Simulation summary

Crystal	Symmetry	Method	DOS effective mass of electrons in the n region [m0]	Calculated difference between the lowest direct and fundamental band gaps (E_dir − Eg) [eV]
Zn2Ga2O5	R3m	HSE06 with spin-orbit coupling	0.27	0.00